Simulation summary

| compound | symmetry | case | functional | result |
|---|---|---|---|---|
| intermetallic RuPt2CuAl2 | P-4m2, #115 | neutral Al interstitial, 24-atom supercell | r²SCAN | displacement d_max of the most displaced host atom 2.373 Å |
| MgAg2SiS4 | Fmm2 | - | B1WC | median optical transition energy E_med 7.378 eV |